Computed values

| Formula | System | Method | Remark | Result |
|---|---|---|---|---|
| adsorbed Co cluster of size n = 2 on Si(110) whose top Si atoms each carry one H | best structure found, including reacted configurations | r2SCAN+rVV10 | it reacts with the surface, and a lower structure may well be missing | shortest Co-Co distance within the cluster 2.64 Å; shortest distance to a surface H atom 1.58 Å; net Hirshfeld spin moment on the cluster 1.8 μB; adhesion energy against the free cluster frozen in this shape (positive if bound) 5.08 eV |
| a 5-atom Co cluster on monolayer 1T-PtSe2 | lowest heaped or upright form | r2SCAN+rVV10 | - | shortest Co-Co distance within the cluster 2.30 Å; shortest distance to a surface Se atom 2.33 Å; net Bader charge on the cluster 1.25 e; net Hirshfeld spin moment on the cluster 10.2 μB; adhesion energy against the free cluster frozen in this shape (positive if bound) 4.67 eV |